Computed values

rev-vdW-DF2 run on NiSi(010) slab with one Zn atom substituted at the Si site 1.6 Å below its Ni/Si-terminated surface, axis convention b < a < c finished: vertical position of Zn above the clean surface's outermost atoms = -1.65 Å, off-center displacement of Zn = 0.12 Å, shortest Zn–Ni distance = 2.38 Å, shortest Zn–Si distance = 2.57 Å, q_Bader(Zn) = 0.28 e, largest shift in a host atom's position = 0.23 Å